Computed values

zinc-blende GaAs, Ti interstitial, charge +1, spin 3/2, about Td symmetry, nucleus: As with 4 Ga at 2.46 to 2.53 Å and 1 Ti at 2.85 Å, 2.85 Å from the atom with the most spin, mean of 6 alike
functional: HSE06 hybrid DFT
CQ(⁷⁵As): -11.8 MHz
nuclear quadrupole coupling asymmetry η: 0.83
spin density integrated over the atom's Voronoi cell: 0.082 electrons
local p-channel spin population (PAW-sphere projection): 0.024 electrons
atomic d spin population ρd (PAW sphere): 0.003 electrons